Compound  Symmetry  Case  Functional  Remark  Result
4H-zinc(II) sulfide  P63mc  -  DD-RSH-CAM with spin-orbit coupling  -  calculated E_g^dir − E_g (DD-RSH-CAM) 0.00 eV
vanadium tungsten oxide (V2WO8)  P212121  temperature: 300  r2SCAN+U  -  lattice thermal conductivity along the c axis at room temperature (BTE, r2SCAN+U) 1.29 W/(m·K)
TbCoGeH2  P63/mmc  -  DFT-PBEsol  4f moments left out  magnetic moment 0.0 μB/atom
NiPSe  Pbcn  -  r2SCAN+rVV10  -  volume per atom 17 Å³ per atom